First-principles data

With r²SCAN, we obtain for Hf₂TaC₃ [C2/m] (C2/m order with 44% unlike pairs) a ρ_calc of 13.30 g/cm³, an average distance from each atom to its closest neighbor of 2.265 Å, a unit cell dimension a of 16.79 Å, a b-axis lattice constant of 3.231 Å, a unit-cell parameter c of 5.600 Å and a conventional unit-cell parameter β of 109.4 deg.
With GGA-PBEsol, we obtain for Sr₂HfZrO₆ [Amm2] a ρ_calc of 6.430 g/cm³, an average distance from each atom to its closest neighbor of 2.158 Å, a unit cell dimension a of 8.222 Å, a b-axis lattice constant of 5.810 Å, a unit-cell parameter c of 5.848 Å and a mean bond length between the Zr site and its 4 nearest neighbours of 2.050 Å.
Experiment gives NbP (tetragonal, I41md) a density of 6.5 g/cm³ (298 K). Calculations on NbP [P6̄m2] with GGA-PBEsol yield a ρ_calc of 6.608 g/cm³, an average distance from each atom to its closest neighbor of 2.523 Å, a unit cell dimension a of 3.291 Å, a unit-cell parameter c of 3.320 Å and a mean bond length between the Nb site and its 6 nearest neighbours of 2.523 Å.
Calculations on ordered Ta₃Ge₀.₅Si₀.₅ [Pm3̄] (+2% biaxial strain in the (001) plane) with r²SCAN yield a ρ_calc of 14.25 g/cm³, an average distance from each atom to its closest neighbor of 2.635 Å, a minimum distance from Ge to its nearest neighbors of 2.858 Å, a longest Ge bond length in the first coordination shell of 2.922 Å and a lattice strain Δd/d0 of the (001) planes of -1.378 %.